Computed values

GGA-PBEsol predicts that BaGd₂Te₃ in C2/m, #12 has a mean Te-site bond distance (CN = 6) of 3.198 Å. r²SCAN gives Sn₂GeTe₃ in C2/c, #15 a mean Te-site bond distance (CN = 6) of 3.124 Å.